Simulation summary

Q: What does PET-OMat-S (machine-learned potential) give for the (0001) surface of ordered Si<sub>0.5</sub>Ge<sub>0.5</sub> in #166 (hydrogen-terminated film, 19.2 Å thick)?
A: The E<sub>surf</sub> with the bulk solid and H<sub>2</sub> molecules as reference states is 0.209 J/m^2.

Q: What does DFT (PBEsol) give for the (10-10) surface of 4H-SiC in P63mc (8.0 Å film, hydrogen-capped)?
A: The E<sub>surf</sub> with the bulk solid and H<sub>2</sub> molecules as reference states is -0.029 J/m^2.